First-principles data

formula; symmetry; system; theory; remark; workfunction [eV]; measured
Bi₂GeTe₄; -; As substituting for Te (AsTe) (next to 3 Bi) in a sheet, 1 of 16 replaced; GGA-PBE; doubtful; 4.94; -
NiAg; R-3m; (10-10) surface, 5.4 Å film; GGA-PBEsol; -; 4.71; -
hexagonal NbSSe; P6₃mc, #186; two-dimensional structure, 1 monolayer; PBE+D3(BJ); doubtful; 5.84; -
SiSnTe; -; Ge substituting for Si (GeSi) in a sheet, 5.56% Ge substitution; r²SCAN; -; 4.89; -
CrB-type niobium monoboride; Cmcm, #63; (0 0 1) slab, 4.7-Å-thick slab; r²SCAN; -; 3.66; NbB (Cmcm): work function 3.61 eV (298 K)
orthorhombic AgCu₂Sn; Cmcm, #63; (0 0 1) slab, 8.8-Å-thick slab; GGA-PBEsol; -; 4.57; -
palladium (Pd); -; (0 0 1) slab, 15.5-Å-thick slab; BLYP; -; 4.91; Pd (fcc, Fm-3m): work function 5.12 eV
niobium(IV) carbide (NbC); -; slab model of the (001) surface, about 11 Å thick, with titanium in place of the outermost niobium; GGA-PBE; -; 3.92; -
Zr2Si; I4/mcm; (101) surface, 6.2 Å film; LDA; -; 3.11; -
monoclinic Se₂Te₂TiZr; Pm, #6; two-dimensional structure, 1 monolayer; LDA; doubtful; 5.10; -
TiMoN2; P-3m1; (10-10) surface, 7.4 Å film; AM05; -; 3.91; -
HfSi; P63/mmc; (10-10) surface, 12.8 Å film; GGA-PBEsol; -; 4.52; -